Simulation summary

rock-salt magnesia, nitrogen substitutional on oxygen by r²SCAN -> nearest-neighbour N–Mg distance, charge state +2 2.23 angstrom, off-center displacement of N (charge state +2) 0.00 angstrom, nearest-neighbour N–Mg distance, charge state +1 2.20 angstrom, off-center displacement of N (charge state +1) 0.00 angstrom